Calculated properties

crystal, system, method, remark, A(¹¹⁹Sn) principal value (smallest in magnitude) [MHz], intermediate-magnitude principal value of the ¹¹⁹Sn hyperfine tensor [MHz], A(¹¹⁹Sn) principal value (largest in magnitude) [MHz]
tetragonal rutile stannic oxide, "Sc_Sn, charge 0, spin 1/2, about Cs symmetry, nucleus: Sn with 6 O at 2.04 to 2.07 Å, 4.71 Å from the atom with the most spin", HSE06, the isotropic part lacks core polarization, 12.4, 12.5, 13.3